Computed values

bare tungsten(110), reaction C4H9S* → C4H9* + S* at a full inhibitor layer of butanethiol (bound by BuSH → C4H9S* + ½ H2; 6.1 per nm²), 1.48 nm² periodic slab model; transition-state theory on optB88-vdW//r2SCAN+rVV10 (remark: r2SCAN+rVV10 missed its lab check on layers' densities and losses; with estimated vibrations); Arrhenius activation energy of the forward reaction at 250 °C: 0.45 eV; log10 of the forward reaction rate constant in s⁻¹, T = 250 °C: 8.7; log10 of the site-normalised forward rate (s⁻¹) at 250 °C, reverse step neglected: 8.7
bare molybdenum(110), reaction C2H5S* → C2H5* + S* at a full inhibitor layer of diethyl disulfide (bound by Et2S2 → 2 C2H5S*; 2.6 per nm²), 1.54 nm² periodic slab model; transition-state theory on rev-vdW-DF2//r2SCAN+rVV10 (remark: r2SCAN+rVV10 missed its lab check on layers' densities and losses; with estimated vibrations); Arrhenius activation energy of the forward reaction at 250 °C: 0.40 eV; log10 of the forward reaction rate constant in s⁻¹, T = 250 °C: 9.4; log10 of the site-normalised forward rate (s⁻¹) at 250 °C, reverse step neglected: 9.4
non-crystalline HfO2 with an areal fluorine density of 6.7 atoms nm⁻², reaction C4H9S* → C4H8 + S* + H* at a full inhibitor layer of butanethiol (bound by BuSH + F* → C4H9S* + HF; 4.2 per nm²), 1.19 nm² periodic slab model; transition-state theory on r2SCAN+rVV10 (remark: this method missed its lab check on layers' densities and losses; one patch of a glass that a learned potential made; the slab has a lower form); Arrhenius activation energy of the forward reaction at 250 °C: 2.17 eV; log₁₀(Af/s⁻¹) at 250 °C: 13.2; log10 of the forward reaction rate constant in s⁻¹, T = 250 °C: -7.7; log kb (base 10, backward reaction, s⁻¹) at 250 °C: 1.6; EA (Arrhenius) for volatile product desorption at 250 °C: 0.40 eV; log10 A (s⁻¹) for desorption of the gaseous product at 250 °C: 16.3
bare TiN(100), reaction 2 SiC4H11O3* → SiC4H12O3* + C4H9 + SiHO3* at a full inhibitor layer of butyltrihydroxysilane (bound by Si(nBu)(OH)3 → SiC4H11O3* + ½ H2; 5.6 per nm²), 1.78 nm² cell; transition-state theory on rev-vdW-DF2//r2SCAN+rVV10 (remark: r2SCAN+rVV10 missed its lab check on layers' densities and losses; other bonds change too; with estimated vibrations); Arrhenius activation energy of the forward reaction at 250 °C: 3.14 eV; log10 of the forward reaction rate constant in s⁻¹, T = 250 °C: -16.5; log10 of the site-normalised forward rate (s⁻¹) at 250 °C, reverse step neglected: -16.5
bare Ru(0001), reaction C4H11OSi* → CH2* + C3H9OSi* at a full inhibitor layer of methoxytrimethylsilane (bound by SiMe3(OMe) → SiC4H11O* + ½ H2; 2.5 per nm²), 1.57 nm² cell; transition-state theory on rev-vdW-DF2//r2SCAN+rVV10 (remark: r2SCAN+rVV10 missed its lab check on layers' densities and losses; an unconfirmed saddle; some of the layer's molecules broke further as it was packed; with estimated vibrations); Arrhenius activation energy of the forward reaction at 250 °C: 0.22 eV; log10 of the forward reaction rate constant in s⁻¹, T = 250 °C: 11.4; log10 of the site-normalised forward rate (s⁻¹) at 250 °C, reverse step neglected: 11.4